Relaxed structures from a DFT study of Ni on Ga's site at the P core of the 90° Shockley partial in GaP (F-43m)

They can include metastable forms and reference structures, such as a clean host or a free molecule. Learned potentials proposed many of the starting structures, and made any amorphous part.

The defect in the dipole's cell (Ga287NiP288, net moment 1 μB), relaxed in r2SCAN:
576
Lattice="18.8726 -18.9398 0.0166 21.1277 18.9398 -0.0294 0 0 15.4207" pbc="T T T"
Ga 21.839 -15.372 0.012
P 15.055 -13.033 0.01
P 21.746 -13.01 0.007
Ga 17.287 -12.232 0.01
P 10.555 -9.875 0.019
P 17.271 -9.863 0.008
Ga 19.503 -9.072 0.005
P 19.549 -6.706 0.004
P 26.175 -6.697 0
Ga 8.267 -5.886 0.016
Ga 15.1 -5.909 0.001
Ga 21.781 -5.91 0
Ga 28.392 -5.924 0.016
P 34.843 -3.661 0.001
P 28.485 -3.556 0.011
P 8.179 -3.52 0.014
P 21.913 -3.545 -0.003
Ga 3.657 -2.757 0.012
Ga 17.501 -2.76 0
P 17.832 -0.409 0.001
Ga 1.05 0.4 0.009
P 34.052 2.672 -0.001
P 20.333 2.759 -0.004
P 13.803 2.89 -0.006
Ga 36.269 3.539 -0.016
Ga 16.003 3.609 -0.002
Ga 22.575 3.562 -0.007
P 22.681 5.923 -0.002
P 29.417 5.859 0.032
P 16.069 5.951 0.005
Ga 18.278 6.72 -0.002
Ga 24.923 6.703 0.002
Ga 31.662 6.663 -0.004
P 11.667 9.06 -0.012
P 18.296 9.071 0.002
P 24.955 9.071 -0.001
Ga 13.875 9.825 0.026
Ga 20.506 9.867 -0.006
Ga 27.192 9.861 0.01
P 20.466 12.226 -0.009
P 27.166 12.233 -0.006
Ga 16.052 12.941 -0.003
Ga 22.68 13.02 -0.012
P 22.57 15.381 -0.023
Ga 18.126 16.147 -0.022
P 3.308 -0.399 0.058
Ga 7.585 0.408 0.058
Ga 29.396 3.46 0.064
P 13.85 12.169 0.066
Ga 30.701 -2.769 0.198
Ga 13.399 0.591 0.218
P 31.344 -0.455 0.634
Ga 11.145 0.595 1.315
P 33.349 -0.606 1.672
P 11.771 -3.435 1.795
P 10.548 2.838 1.829
P 16.31 -16.177 1.93
Ga 18.526 -15.374 1.936
P 18.42 -13.015 1.934
P 25.038 -12.974 1.914
Ga 13.901 -12.264 1.939
Ga 20.637 -12.223 1.933
P 13.907 -9.874 1.934
P 20.612 -9.862 1.93
P 27.219 -9.849 1.915
Ga 16.151 -9.075 1.938
Ga 22.826 -9.064 1.929
Ga 29.44 -9.122 1.926
P 29.434 -6.789 1.931
P 16.198 -6.7 1.94
P 22.864 -6.706 1.927
P 9.451 -6.64 1.938
Ga 18.447 -5.916 1.934
Ga 25.082 -5.925 1.923
Ga 11.71 -5.828 1.876
P 25.184 -3.565 1.917
P 4.825 -3.53 1.948
P 18.579 -3.55 1.937
Ga 33.76 -2.916 1.938
Ga 27.402 -2.803 1.924
Ga 14.121 -2.709 1.905
Ga 20.831 -2.748 1.921
P 21.153 -0.395 1.904
P 27.74 -0.449 1.862
Ga 16.827 0.403 1.946
Ga 23.424 0.408 1.853
Ga 37.74 0.403 1.882
P 4.068 2.768 1.922
P 17.037 2.763 1.926
P 23.689 2.762 1.913
Ga 32.816 3.412 1.924
Ga 25.968 3.524 1.922
Ga 6.234 3.62 1.891
Ga 19.256 3.557 1.926
Ga 12.713 3.679 1.903
P 32.786 5.825 1.918
P 19.358 5.916 1.926
P 26.048 5.899 1.926
P 12.76 6.004 1.925
Ga 14.977 6.723 1.933
Ga 21.58 6.716 1.926
Ga 8.364 6.754 1.874
P 14.983 9.064 1.948
P 21.613 9.079 1.924
P 28.331 9.064 1.939
Ga 17.19 9.842 1.932
Ga 23.839 9.873 1.925
P 17.153 12.192 1.933
P 23.812 12.239 1.919
Ga 19.347 13.002 1.92
Ga 26.041 13.042 1.923
P 19.238 15.36 1.907
Ga 21.427 16.169 1.903
P 21.106 18.53 1.899
Ga 9.439 -9.041 1.95
Ga 31.623 -6.015 2.025
Ga 7.057 -2.694 1.979
P 14.617 -0.386 1.978
Ga 4.438 0.413 1.977
Ga 28.308 6.669 1.963
P 6.731 -0.334 2.098
P 30.475 2.665 2.056
P 31.583 -3.673 2.15
Ga 29.929 0.345 2.329
P 11.319 -0.355 3.545
Ga 26.623 0.388 3.736
Ga 34.306 0.379 3.703
Ga 26.116 -9.102 3.847
P 12.816 -6.638 3.836
P 28.338 -3.757 3.846
P 21.903 -3.553 3.849
Ga 24.132 -2.761 3.84
Ga 10.748 -2.656 3.773
P 24.408 -0.404 3.817
P 36.607 -0.415 3.767
Ga 1.065 0.405 3.84
P 34.043 2.731 3.834
P 13.742 2.773 3.817
P 7.281 2.891 3.838
Ga 36.288 3.544 3.824
Ga 15.952 3.552 3.85
Ga 22.586 3.558 3.843
Ga 9.475 3.672 3.775
P 22.692 5.925 3.848
P 9.463 6.006 3.796
Ga 24.934 6.715 3.849
Ga 11.669 6.757 3.849
P 24.974 9.091 3.849
P 20.459 12.215 3.846
P 27.219 12.29 3.847
Ga 22.671 13.011 3.843
P 22.555 15.371 3.833
Ga 18.127 16.17 3.826
P 19.641 -16.175 3.864
Ga 21.844 -15.373 3.866
P 15.063 -13.029 3.862
P 21.739 -13.017 3.861
Ga 17.295 -12.232 3.861
Ga 23.942 -12.222 3.855
P 10.558 -9.872 3.873
P 17.277 -9.866 3.861
P 23.908 -9.871 3.856
Ga 19.506 -9.076 3.858
Ga 12.792 -9.035 3.855
P 26.121 -6.764 3.853
P 19.552 -6.712 3.857
Ga 28.341 -6.074 3.859
Ga 15.083 -5.879 3.865
Ga 21.778 -5.914 3.853
Ga 8.338 -5.784 3.872
P 34.848 -3.626 3.878
P 15.183 -3.506 3.874
P 8.357 -3.366 3.874
Ga 3.635 -2.766 3.865
Ga 17.477 -2.743 3.862
P 3.301 -0.406 3.862
P 17.823 -0.393 3.906
Ga 13.532 0.4 3.895
Ga 20.086 0.403 3.859
P 27.074 2.721 3.87
P 20.343 2.76 3.85
P 16.043 5.91 3.858
P 29.422 5.859 3.919
Ga 18.258 6.694 3.853
Ga 31.676 6.667 3.853
P 18.286 9.049 3.855
P 11.663 9.09 3.854
Ga 13.882 9.821 3.878
Ga 20.496 9.855 3.852
Ga 27.216 9.899 3.858
P 13.864 12.158 3.912
Ga 16.051 12.961 3.864
Ga 29.405 3.466 3.978
Ga 30.455 -2.904 4.094
Ga 7.712 0.587 4.084
P 29.886 -0.604 4.631
Ga 9.96 0.59 5.18
P 27.813 -0.596 5.512
P 33.433 -0.465 5.687
Ga 37.73 0.4 5.703
P 10.519 2.835 5.685
Ga 12.722 3.591 5.748
Ga 8.367 6.744 5.74
P 21.121 18.539 5.736
P 16.296 -16.179 5.787
Ga 18.519 -15.381 5.791
P 18.414 -13.02 5.793
P 25.036 -12.976 5.795
Ga 13.942 -12.222 5.791
Ga 20.633 -12.23 5.791
P 20.605 -9.868 5.789
P 27.219 -9.854 5.776
P 13.925 -9.846 5.781
Ga 16.166 -9.064 5.787
Ga 22.819 -9.074 5.782
Ga 29.435 -9.108 5.801
Ga 9.441 -9.04 5.801
P 29.432 -6.774 5.808
P 16.21 -6.696 5.782
P 22.85 -6.718 5.784
P 9.451 -6.641 5.799
Ga 25.067 -5.955 5.782
Ga 18.455 -5.915 5.784
Ga 11.708 -5.827 5.782
P 4.803 -3.554 5.786
P 18.587 -3.553 5.78
P 25.142 -3.602 5.78
P 11.762 -3.431 5.78
Ga 27.354 -2.903 5.757
Ga 20.836 -2.752 5.779
Ga 33.737 -2.829 5.785
Ga 7.024 -2.71 5.784
Ga 14.086 -2.686 5.824
P 21.156 -0.4 5.783
Ga 4.295 0.409 5.815
Ga 16.693 0.406 5.832
Ga 23.393 0.418 5.762
P 4.06 2.772 5.782
P 17.02 2.758 5.782
P 23.679 2.77 5.777
Ga 19.25 3.546 5.775
Ga 32.918 3.533 5.803
Ga 6.237 3.619 5.789
Ga 25.947 3.552 5.771
P 12.748 5.943 5.764
P 19.355 5.909 5.779
P 26.041 5.919 5.783
P 32.839 5.904 5.782
Ga 14.96 6.704 5.786
Ga 21.578 6.706 5.775
Ga 28.295 6.701 5.818
P 14.976 9.051 5.803
P 21.611 9.07 5.777
P 28.328 9.083 5.793
Ga 17.187 9.828 5.781
Ga 23.837 9.862 5.776
P 17.158 12.177 5.779
P 23.805 12.227 5.77
Ga 19.348 13.006 5.771
Ga 26.032 13.024 5.77
P 19.238 15.368 5.757
Ga 21.43 16.175 5.76
Ga 31.64 -6.035 5.86
P 31.608 -3.697 5.943
P 6.498 -0.387 5.857
P 14.391 -0.331 5.941
P 30.682 2.7 5.924
Ga 31.29 0.401 6.221
P 9.791 -0.379 7.394
Ga 10.408 -2.681 7.622
P 24.552 -0.402 7.631
Ga 26.862 0.393 7.582
Ga 34.533 0.369 7.576
Ga 9.488 3.64 7.628
P 19.633 -16.176 7.724
Ga 21.837 -15.374 7.724
P 15.066 -13.018 7.724
P 21.743 -13.012 7.72
Ga 17.297 -12.225 7.723
Ga 23.939 -12.185 7.712
P 10.558 -9.865 7.733
P 17.275 -9.858 7.72
P 23.921 -9.836 7.712
Ga 12.8 -9.058 7.713
Ga 19.506 -9.07 7.718
Ga 26.137 -9.063 7.703
P 12.843 -6.677 7.691
P 19.549 -6.705 7.717
P 26.163 -6.711 7.711
Ga 28.381 -5.951 7.729
Ga 8.268 -5.886 7.728
Ga 15.103 -5.906 7.713
Ga 21.779 -5.911 7.714
P 34.841 -3.652 7.695
P 28.445 -3.587 7.723
P 8.18 -3.521 7.725
P 15.23 -3.542 7.71
P 21.906 -3.546 7.711
Ga 3.656 -2.756 7.724
Ga 17.503 -2.758 7.713
Ga 24.14 -2.749 7.704
P 17.835 -0.407 7.714
P 36.74 -0.425 7.662
Ga 1.044 0.401 7.728
Ga 20.074 0.403 7.699
P 27.109 2.741 7.673
P 34.072 2.71 7.719
P 7.329 2.784 7.695
P 20.334 2.759 7.706
P 13.802 2.89 7.704
Ga 16.002 3.61 7.708
Ga 22.576 3.561 7.702
Ga 36.296 3.556 7.703
P 22.681 5.922 7.707
P 29.426 5.87 7.74
P 9.459 5.978 7.662
P 16.068 5.952 7.714
Ga 11.67 6.723 7.69
Ga 18.278 6.719 7.707
Ga 24.922 6.705 7.711
Ga 31.676 6.678 7.715
P 11.667 9.059 7.701
P 18.296 9.07 7.711
P 24.955 9.072 7.709
Ga 13.877 9.82 7.735
Ga 20.505 9.867 7.704
Ga 27.193 9.861 7.722
P 20.466 12.227 7.7
P 27.166 12.233 7.705
Ga 16.052 12.942 7.7
Ga 22.68 13.02 7.698
P 22.569 15.382 7.69
Ga 18.127 16.148 7.688
P 3.303 -0.399 7.773
Ga 7.585 0.408 7.766
Ga 29.417 3.482 7.796
P 13.853 12.163 7.775
Ga 30.668 -2.888 7.931
Ga 13.399 0.591 7.929
P 31.265 -0.598 8.447
Ga 11.146 0.594 9.022
P 33.324 -0.612 9.348
P 11.77 -3.435 9.506
P 10.548 2.838 9.538
P 18.418 -13.016 9.65
P 25.038 -12.975 9.626
Ga 20.636 -12.223 9.646
P 13.907 -9.874 9.647
P 20.611 -9.862 9.643
P 27.219 -9.849 9.627
Ga 16.151 -9.076 9.65
Ga 22.826 -9.063 9.642
Ga 29.439 -9.124 9.64
P 29.436 -6.791 9.646
P 22.864 -6.706 9.64
Ga 18.447 -5.916 9.647
Ga 25.082 -5.925 9.637
Ga 11.71 -5.829 9.589
P 25.185 -3.565 9.633
Ga 33.759 -2.932 9.634
Ga 27.402 -2.801 9.648
Ga 14.121 -2.709 9.617
Ga 20.832 -2.748 9.638
P 21.158 -0.395 9.621
P 27.728 -0.447 9.571
Ga 23.432 0.406 9.576
Ga 37.726 0.401 9.622
P 4.068 2.768 9.633
P 17.037 2.764 9.636
P 23.693 2.761 9.619
Ga 25.972 3.525 9.625
Ga 6.235 3.62 9.601
Ga 19.256 3.557 9.636
Ga 12.713 3.678 9.613
P 32.787 5.824 9.636
P 19.358 5.916 9.636
P 26.049 5.899 9.632
P 12.76 6.003 9.636
Ga 14.978 6.722 9.643
Ga 21.58 6.715 9.635
Ga 8.364 6.753 9.586
P 21.613 9.079 9.634
Ga 17.19 9.841 9.639
Ga 23.839 9.872 9.635
P 17.153 12.19 9.636
P 23.812 12.239 9.629
Ga 19.347 13.001 9.629
Ga 26.04 13.042 9.634
P 19.236 15.36 9.618
Ga 21.426 16.169 9.616
P 21.098 18.529 9.622
P 16.307 -16.179 9.656
Ga 18.525 -15.376 9.655
Ga 13.902 -12.265 9.654
Ga 9.439 -9.043 9.666
P 16.198 -6.7 9.653
P 9.451 -6.641 9.651
Ga 31.634 -6.046 9.748
P 4.825 -3.531 9.659
P 18.579 -3.55 9.651
Ga 7.057 -2.694 9.689
P 14.617 -0.386 9.69
Ga 4.439 0.413 9.688
Ga 16.827 0.404 9.658
Ga 32.82 3.413 9.653
Ga 28.309 6.663 9.681
P 14.983 9.062 9.659
P 28.332 9.059 9.65
P 6.732 -0.335 9.807
P 30.474 2.678 9.774
P 31.596 -3.712 9.88
Ga 29.885 0.385 10.081
P 11.315 -0.355 11.255
P 12.813 -6.645 11.548
Ga 10.746 -2.657 11.484
P 24.431 -0.404 11.539
P 36.56 -0.429 11.492
Ga 34.206 0.318 11.481
Ga 26.654 0.391 11.473
P 13.742 2.773 11.527
P 7.283 2.891 11.548
Ga 36.259 3.52 11.547
Ga 9.477 3.671 11.485
P 9.464 6.006 11.508
P 22.555 15.37 11.544
Ga 18.123 16.166 11.539
P 19.645 -16.174 11.577
Ga 21.847 -15.37 11.578
P 15.047 -13.049 11.577
P 21.743 -13.013 11.573
Ga 17.282 -12.243 11.576
Ga 23.946 -12.215 11.566
P 10.555 -9.886 11.588
P 17.271 -9.875 11.573
P 23.916 -9.862 11.567
Ga 19.502 -9.079 11.571
Ga 26.124 -9.087 11.559
Ga 12.786 -9.044 11.569
P 19.552 -6.715 11.569
P 26.139 -6.743 11.564
Ga 28.36 -6.038 11.573
Ga 15.08 -5.884 11.578
Ga 21.78 -5.913 11.567
Ga 8.337 -5.786 11.583
P 28.386 -3.709 11.561
P 21.909 -3.552 11.563
P 34.849 -3.64 11.578
P 15.181 -3.509 11.586
P 8.356 -3.368 11.584
Ga 3.635 -2.767 11.575
Ga 24.14 -2.758 11.56
Ga 17.475 -2.744 11.574
P 3.304 -0.406 11.573
P 17.823 -0.393 11.618
Ga 1.068 0.405 11.553
Ga 13.531 0.401 11.605
Ga 20.087 0.403 11.572
P 27.061 2.727 11.573
P 34.012 2.683 11.563
P 20.344 2.76 11.559
Ga 15.953 3.552 11.56
Ga 22.588 3.557 11.551
P 29.414 5.837 11.632
P 16.043 5.91 11.569
P 22.692 5.924 11.557
Ga 31.663 6.647 11.576
Ga 18.258 6.695 11.563
Ga 24.935 6.713 11.559
Ga 11.67 6.755 11.561
P 11.663 9.088 11.566
P 18.285 9.051 11.564
P 24.974 9.089 11.558
Ga 13.885 9.811 11.595
Ga 20.495 9.854 11.562
Ga 27.216 9.897 11.568
P 13.868 12.144 11.636
P 20.458 12.214 11.556
P 27.218 12.288 11.556
Ga 16.053 12.953 11.569
Ga 22.67 13.01 11.554
Ga 29.395 3.433 11.743
Ga 30.506 -2.828 11.814
Ga 7.712 0.588 11.792
P 30.086 -0.468 12.342
Ga 9.964 0.591 12.895
P 27.94 -0.535 13.223
P 33.263 -0.555 13.435
Ga 37.719 0.39 13.411
P 10.52 2.836 13.396
P 21.117 18.537 13.442
P 16.291 -16.188 13.498
Ga 18.513 -15.384 13.501
P 18.413 -13.022 13.503
P 25.038 -12.973 13.505
Ga 13.899 -12.271 13.504
Ga 20.632 -12.227 13.501
P 13.906 -9.88 13.491
P 20.609 -9.865 13.499
P 27.221 -9.85 13.486
Ga 16.15 -9.083 13.497
Ga 22.825 -9.064 13.493
Ga 29.434 -9.104 13.511
Ga 9.438 -9.044 13.512
P 29.433 -6.768 13.518
P 16.202 -6.71 13.492
P 22.865 -6.707 13.494
P 9.45 -6.644 13.509
Ga 18.449 -5.922 13.494
Ga 25.085 -5.929 13.493
Ga 11.706 -5.83 13.493
P 4.804 -3.555 13.495
P 18.584 -3.558 13.49
P 25.186 -3.573 13.49
P 11.76 -3.433 13.49
Ga 20.835 -2.754 13.49
Ga 27.408 -2.841 13.471
Ga 33.76 -2.85 13.499
Ga 7.025 -2.712 13.494
Ga 14.084 -2.688 13.534
P 21.159 -0.401 13.494
Ga 4.301 0.411 13.523
Ga 16.69 0.406 13.541
Ga 23.4 0.415 13.476
P 4.064 2.774 13.492
P 17.02 2.758 13.492
P 23.673 2.769 13.487
Ga 32.806 3.395 13.524
Ga 19.251 3.547 13.485
Ga 6.24 3.621 13.499
Ga 12.723 3.591 13.459
Ga 25.939 3.55 13.483
P 32.79 5.816 13.496
P 12.749 5.942 13.474
P 19.355 5.91 13.49
P 26.038 5.918 13.494
Ga 8.368 6.747 13.45
Ga 14.962 6.702 13.499
Ga 21.579 6.706 13.485
Ga 28.295 6.694 13.529
P 14.977 9.048 13.519
P 21.611 9.07 13.487
P 28.326 9.079 13.502
Ga 17.187 9.829 13.493
Ga 23.838 9.86 13.486
P 17.156 12.177 13.492
P 23.804 12.226 13.48
Ga 19.346 13.003 13.482
Ga 26.031 13.023 13.479
P 19.236 15.364 13.468
Ga 21.427 16.174 13.469
Ga 31.635 -6.026 13.573
P 6.504 -0.388 13.567
P 31.615 -3.692 13.658
P 14.389 -0.332 13.651
P 30.546 2.487 13.662
Ni 31.299 0.381 13.92
P 9.79 -0.379 15.108
Ga 10.408 -2.682 15.332
P 24.568 -0.399 15.341
Ga 34.483 0.32 15.262
Ga 26.893 0.397 15.281
Ga 9.488 3.641 15.339
P 19.637 -16.176 15.429
Ga 23.942 -12.181 15.421
P 23.926 -9.83 15.421
Ga 12.795 -9.066 15.42
Ga 26.142 -9.053 15.412
P 12.841 -6.682 15.4
P 15.228 -3.545 15.418
Ga 24.149 -2.743 15.407
P 36.724 -0.432 15.357
Ga 20.071 0.404 15.405
P 27.087 2.745 15.394
P 7.329 2.785 15.406
P 9.459 5.979 15.372
Ga 11.671 6.724 15.4
